Computed values

crystal	case	functional	remark	result
third transition state in the aqueous cleavage of the Ge-Si bond of GeH3-SiH3 (a cluster model of SiGe) by F⁻	3 further explicit waters, etchant at 1 mol/L, direct path with no adduct; at this point: H transfer	B3LYP-D4/C-PCM	-	Ge-Si distance (bond to the leaving group) 4.188 Å; magnitude of the imaginary frequency 1062 cm-1
polar orthorhombic (Pca21) ZrO2 with Sc on 6.25% of the cation sites and compensating vacancies on 1.56% of the O sites	stress-free, one quasi-random Zr30Sc2O63 cell, single domain, axis 1 the long one and 3 along the polarization as counted from fluorite	r2SCAN+rVV10	not checked against measurements	piezoelectric constant e33 -1.43 C/m²; piezoelectric constant e31 -1.36 C/m²; piezoelectric constant e32 -1.73 C/m²; piezoelectric constant e15 -0.20 C/m²; piezoelectric constant e24 0.72 C/m²
amorphous In-Ga-Zn oxide (In:Ga:Zn = 5:1:6)	Zn atom (bonded to 4 O; 2.70 Å from the defect) at interstitial H (charge -1; as a hydroxyl; nearest metals In at 2.6 Å, Zn at 2.6 Å, In at 2.7 Å, Zn at 2.7 Å and In at 2.8 Å)	LAK on r2SCAN geometries	such values missed their lab check; a learned potential made the glass; the structure isn't a minimum in HSE06; it may ionize in a larger cell; metals trap two of the electrons, and in HSE06 such forms are almost never as stable as charge +1	quadrupole coupling C_Q of ⁶⁷Zn 40.5 MHz
amorphous multicomponent oxide with In, Ga and Zn cations in a mole ratio of 1:3:2	Zn atom (bonded to 4 O; 3.61 Å from the defect) at interstitial H (charge -1; as H on metal; nearest metals Ga at 1.5 Å, Zn at 2.5 Å, In at 2.5 Å, Ga at 3.0 Å and Zn at 3.4 Å)	LAK on r2SCAN geometries	such values missed their lab check; a learned potential made the glass; usually not the lowest form at this charge; the sign means little, as η is near 1	quadrupole coupling C_Q of ⁶⁷Zn 18.3 MHz
aqueous-phase B–N bond scission by HF + H3O⁺ in the SiBN model cluster B(OH)2-NHSiH3	microsolvated by 3 additional H2O, c(preassociated etchant) = 1 mol/L, associative path	ωB97M-V/SMD//B3LYP-D4	this method missed its lab check; the change with temperature is unreliable	Gibbs energy barrier at 80 °C (largest rise from the reactants or any minimum reached first) 43.7 kJ/mol; log10 of the Eyring rate per bond in s⁻¹ (80 °C, 1 mol/L of preassociated etchant) 6.4
CH2C(CH2)N* → CH2CN* + CH2* over Ni-terminated δ-Ni2Si (100) (b < a < c)	-	harmonic transition-state theory on RPBE//rev-vdW-DF2	-	log10 of the forward rate constant in s⁻¹ (200 °C) -1.0; log10 of the forward rate constant in s⁻¹ (300 °C) 1.5; log10 of the forward rate constant in s⁻¹ (400 °C) 3.2; log10 of the backward rate constant in s⁻¹ (300 °C, per site at unit coverages) 1.3
Al-rich antiphase boundary on (1 1 1) with displacement vector 1/2[1 0 0] in fluorite AuAl2	-	LAK + Landauer transport	the same calculation in r2SCAN missed its lab check on pure metals' clean boundaries	specific resistance 0.612 fΩ m²; mean electron reflection probability 31.6 %; Landauer conductance per area 0.5162 ×10¹⁵ S/m²
polar orthorhombic (Pca21) ZrO2 with Gd on 6.25% of the cation sites and compensating vacancies on 1.56% of the O sites	(111) film at +1% biaxial strain, one quasi-random Zr30Gd2O63 cell, uniform polarization reversal with the polar and spacer layers swapping roles	HSE06 on r2SCAN+rVV10 geometries	not checked against measurements	switching barrier 14.9 meV per formula unit
the gas-phase dissociative electron attachment e⁻ + AlMe2(StBu) → AlMe(StBu)⁻ + CH3	-	B2GP-PLYP-D3(BJ)//ωB97X-D3(BJ)	not checked against measurements	thermochemical threshold energy at 0 K 2.06 eV
initially bare α-Al2O3(0001), after adsorbing 7.3 HF per nm²	removal of one surface atom as AlF3(g), 1.37 nm² cell	rev-vdW-DF2//r2SCAN+rVV10	not checked against measurements; a rebuilt layer, which a real surface needn't reach; an upper bound	removal energy (at the easiest site found, with any ligands taken from the surface) 4.14 eV
cubic yttrium oxide	Si_{Y}-O_{i}, charge -1, on the Y site with 6 O at 2.25 to 2.33 Å, atom: Si with 4 O at 1.63 to 1.66 Å, part of the defect	HSE06 ΔSCF on r2SCAN geometries	such values missed their lab check; the frozen core may make Si's shifts 10 to 20% too large	core-level Si 2p binding-energy shift (relative to Si on Y's site at charge +1) -0.59 eV
amorphous multicomponent oxide with In, Ga and Zn cations in a mole ratio of 1:4:1	H atom (neighbours Ga at 1.67 Å (which has 4 O), Ga at 1.90 Å (4 O); nearest O at 2.42 and 2.44 Å) at an O vacancy holding one H (charge -1; as H on metal; the missing O was bonded to 3 Ga; nearest metals Ga at 1.8 Å, Ga at 2.0 Å, Ga at 2.3 Å, In at 2.8 Å and Ga at 2.9 Å)	DFT (r2SCAN)	such values missed their lab check, which had only other elements; a learned potential made the glass; metals trap two of the electrons, and in HSE06 such forms are almost never as stable as charge +1; includes a lasting rearrangement of the glass	quadrupole coupling C_Q of ²H 0.075 MHz; field-gradient asymmetry η 0.13
CoCp(CO)2 adsorbed on Al/Co-terminated CoAl(110)	-	detailed balance with unit sticking on RPBE//rev-vdW-DF2	the same calculation in rev-vdW-DF2 missed its lab check on binding energies; the program warned about an electronic state	log10 of the desorption rate constant in s⁻¹ (200 °C) 5.6; log10 of the desorption rate constant in s⁻¹ (300 °C) 7.8; log10 of the desorption rate constant in s⁻¹ (400 °C) 9.3
missing O atom with 2 H atoms added, near the boundary of amorphous Al2O3 on amorphous InGaZn4O7	z = 1.0 Å into amorphous InGaZn4O7, with z = 0 at interface 1	HISS	one site in one model; a metastable level in HSE06; the same calculation in HSE06 missed its lab check	transition level above valence band of amorphous InGaZn4O7 (+1/0) 1.41 eV
clean Cu(111)	reaction AlEt3 → C6H14Al* + H* (by C-H scission; AlEt3 = triethylaluminium), cell footprint 0.88 nm²	r2SCAN+rVV10	crowded by its periodic images	Bader charge of the reacting Cu atom at the transition state 0.18 e; Bader charge of the reacting C atom at the transition state -0.79 e; Bader charge of the reacting H atom at the transition state -0.26 e
clean Mo(110)	MoO2Cl2 adsorbed on a full inhibitor layer of 1,2,4-triazole (bound by triazole → C2H3N3*; 2.6 per nm²), less one molecule per cell,, cell footprint 1.54 nm², gas pressure set to 10 Pa	transition-state theory on optB88-vdW//r2SCAN+rVV10	not checked against measurements; with estimated vibrations	log10 of the equilibrium fractional coverage by the intact molecule, ignoring reactions (400 °C) 0.0
fluorinated β-Ga2O3(010), with 11.6 F per nm²	reaction Ga* + 3 F* + CH3OH(g) → Ga vacancy + GaF2(OCH3)(g) + HF(g) at a top Ga atom (originally bonded to 3 F and 2 O), 1.37 nm² cell	r2SCAN+rVV10	this method missed its lab check on which materials etch; the surface is metastable, as it has a lower form	overall reaction energy per atom removed 5.18 eV
gas-phase dissociative ionization e⁻ + GeCl3(SMe) → GeCl3 + SMe⁺ + 2 e⁻	-	ωB97M-V//ωB97X-D3(BJ)	not checked against measurements	thermochemical threshold energy at 0 K 12.22 eV
BPSG (Si28B6P4O75 model, Si:B:P = 14:3:2)	reaction P=O + HF → P(F)-OH of one molecule with one P=O bond, at one 1.46 Å bond picked for a low transition state and for a low product, with the attacked P bonded to 4 O, and the double bond's O to 1 P, at the transition state	r2SCAN+rVV10	the glass is a bond-switching model; other bonds change too; the highest of 2 saddles	imaginary wavenumber with the rest of the glass held still 251 cm-1; distance from the attacked P to the double bond's O 1.51 Å; distance from the attacked P to the molecule's F 2.64 Å; distance from the molecule's F to the transferred H 1.20 Å; distance from the double bond's O to the transferred H 1.19 Å
bare WC(0001), ending in W	reaction MoOCl4 → MoOCl3* + Cl*, 0.88 nm² cell, gas at 10 Pa	transition-state theory on optB88-vdW//r2SCAN+rVV10	r2SCAN+rVV10 missed its lab check on sticking probabilities; an upper limit; no saddle was found	log10 of the reaction probability per collision (250 °C) 0.0
cubic diamond (carbon)	point defect F_{C}, total magnetic moment 0 μB for q = +1 and 1 μB for q = 0	HISS	such values missed their lab check	relaxation energy (charge +1, from the geometry of charge 0) 0.30 eV; Huang Rhys factor (charge +1, from the geometry of charge 0) 8.4; effective phonon energy (charge +1, along the +1/0 configuration coordinate) 35 meV; relaxation energy (charge 0, from the geometry of charge +1) 0.94 eV; Huang Rhys factor (charge 0, from the geometry of charge +1) 15; effective phonon energy (charge 0, along the +1/0 configuration coordinate) 64 meV
amorphous multicomponent oxide with In, Ga and Zn cations in a mole ratio of 4:2:3	Zn atom (bonded to 4 O at 1.90 to 2.04 Å), non-defective cell, melt-quench realization 5	DFT (r2SCAN)	such values missed their lab check; a learned potential made the glass	quadrupole coupling C_Q of ⁶⁷Zn 23.0 MHz; field-gradient asymmetry η 0.25
reaction Ir(C2H4)2(acac)* + O* → Ir(CH3C(O)CC(CH3)O)(C2H4)2* + OH* on Ir(111)	acac: acetylacetonate	optB88-vdW//rev-vdW-DF2	the same calculation in rev-vdW-DF2 missed its lab check; the barrier may be too low, as DFT didn't follow the whole path	activation barrier from the separately adsorbed reactants 1.49 eV
gaseous trimethoxo(pentamethylcyclopentadienyl)titanium (Ti(C5Me5)(OMe)3)	C atom (bonded to 3 H and O; one of 3 alike), isolated molecule	r2SCAN+rVV10	-	bond length C-H 1.10 Å; bond length C-O 1.40 Å
isolated system of one neutral indium atom and one neutral iodine atom	pair energy minus the sum of the isolated-atom energies, lowest state found	scalar-relativistic Hartree-Fock	not checked against measurements	interaction energy (2.4 Å apart) -1.715 eV
m-hafnium oxide	F_{O}-N_{i}, charge 0, at a 3-fold site of O, C1 symmetry, local vibrational mode: the only one, mainly a stretch of O-N	DFT (r2SCAN)	-	share of the mode's kinetic energy (on the defect's N) 0.61; share of the mode's kinetic energy (on an O 1.50 Å from the defect's N) 0.34
H/Si(111) at a coverage of one H on every top-layer Si atom	etch step (*Si)SiH2(OH) + H(g) → *Si• + SiH3(OH)(g) (H• breaking the last Si-Si back bond), computational cell spanning 1.15 nm² in the surface plane	r2SCAN+rVV10	-	zero-point correction to the reaction energy (from the separated reactants to the separated products) 0.17 eV
atomic B adsorbate on the Ru(0001) slab	1.7 B/nm², most stable site	rev-vdW-DF2	-	largest displacement of a host atom 0.09 Å; strain energy of the host lattice 0.16 eV
the gas-phase dissociation AlMe3(CO)⁺ → AlMe3⁺ + CO	-	ωB97M-V//ωB97X-D3(BJ)	not checked against measurements	dissociation energy at 0 K 0.57 eV
tetragonal (P42/nmc) Hf0.5Zr0.5O2 with Ge on 3.12% of the cation sites and uncompensated vacancies on 3.12% of the O sites	stress-free, one quasi-random Zr16Hf15GeO62 cell	r2SCAN+rVV10	-	density 8.112 g/cm³; effective polar phonon frequency 182 cm-1
InP (indium phosphide)	point defect V_{In}, charge 0, spin 1/2, about Cs symmetry, nucleus: In with 4 P at 2.55 to 2.56 Å, 4.33 Å from the atom with the most spin	hybrid DFT (HSE06)	a lower, rearranged state exists; the state is in doubt; the isotropic part lacks core polarization	isotropic ¹¹⁵In hyperfine coupling a 147 MHz; axial ¹¹⁵In hyperfine coupling b (A∥ = a + 2b) 6.11 MHz
zinc-blende GeSi	point defect W_{Ge}	DD-RSH-CAM	-	distance from the W atom to its nearest neighbour, Si (charge 0) 2.42 Å; displacement of the W atom from the lattice site (charge 0) 0.12 Å; distance from the W atom to its nearest neighbour, Si (charge -1) 2.37 Å; displacement of the W atom from the lattice site (charge -1) 0.07 Å